DFT results

DFT-PBEsol run on monoclinic SiGe (Cm, monoclinic) finished: shortest Si nearest-neighbor distance = 2.354 angstrom
DFT-PBE run on monoclinic SiC (Cm, monoclinic) finished: shortest Si nearest-neighbor distance = 1.858 angstrom
DFT-PBEsol run on monoclinic Ge₂Si (C2/m, monoclinic) finished: shortest Si nearest-neighbor distance = 2.350 angstrom